Calculated properties

Within r²SCAN+rVV10, P2Rh5Sc2 (P4/mmm, no. 123) is found to have a net magnetic moment of 0.00 μB/atom.
LaO6RhTe (P-31c, no. 163) (temperature: 300) was studied in hybrid DFT (HSE06), where its lattice thermal conductivity along c at 300 K by the Boltzmann equation in HSE06 equals 6.78 W/(m K).
monoclinic ScOF (P21/c) was studied in hybrid DFT (HSE06), where its complexity factor of the holes in HSE06 equals 10.8, its hole mass in HSE06, in the lightest direction equals 0.69 mₑ, its least vertical distance from the holes' band to the next, near its edge, in HSE06 equals 0.00 eV, its assured complexity factor of the holes in HSE06 equals 6.0 and its assured density-of-states mass of the holes in HSE06 equals 4.82 mₑ.
Sr2Au3As (Fmmm) was studied in r²SCAN+rVV10, for the best-conducting or the mean polarisation (remark: above a zero of ε1 at 0.75 eV that is too damped to count), where its energy of the lowest plasmon for the best-conducting or the mean polarisation equals 9.48 eV.
Within r²SCAN+rVV10, GeRhTa (Pnma, no. 62) is found to have a volume of 15.1 Å³/atom.
Within a learned potential, harmonic, on a structure that the potential relaxed and DFT didn't, InLa3Te6 (P21212, no. 18) is found to have a lowest optical phonon at Γ (negative if imaginary) by a learned potential of 29 cm⁻¹, a highest phonon at Γ without the LO shift by a learned potential of 207 cm⁻¹, a lowest phonon among the waves that double the cell (negative if imaginary) by a learned potential of 16 cm⁻¹, a most imaginary phonon (negative, or 0 if there is none) by a learned potential of 0 cm⁻¹, a top of the phonon spectrum by a learned potential of 207 cm⁻¹ and a mean phonon frequency by a learned potential of 103 cm⁻¹.
Gd2O3 (Ia-3) was studied in DFT (r2SCAN) (remark: the magnetic order is undecided), where its net magnetic moment equals 0.00 μB/atom.
The (410) surface plane of AgAsCa (Pnma, no. 62) was studied in DFT (r2SCAN), where its ionization energy equals 4.18 eV.